{"compound": "clean (110) facet of W", "system": "(cyclopentadienyl)tris(dimethylamido)zirconium adsorbed, 1.13 nm² cell", "method": "r2SCAN+rVV10", "remark": "crowded by its periodic images; the adsorbed molecule has a nearly broken bond", "shortest distance from the molecule's C to the surface's W [Å]": 2.13, "shortest distance from the molecule's Zr to the surface's W [Å]": 2.98, "shortest distance from the molecule's N to the surface's W [Å]": 2.30, "elongation of the molecule's most stretched Zr-C bond on adsorption [%]": 87, "net Bader charge of the adsorbed molecule [e]": -1.33}